PBE+D3(BJ) predicts that AsTaF8 in Cmmm (under 2 GPa) has a cell volume per atom of 13.7 Å³ per atom.

r²SCAN gives Ti2TaAlC2 in P6_3/mmc an average DOS within approximately ±0.4 eV of the Fermi level of 0.328 states/eV per atom.

GGA-PBE gives Cr2Nb4Si5 in Ibam a unit cell dimension a of 7.884 Å, a unit-cell edge length b of 16.30 Å and a c of 4.958 Å.

rev-vdW-DF2 predicts that K3BaSe2I in P4/mmm has an electron effective mass of 0.29 m0.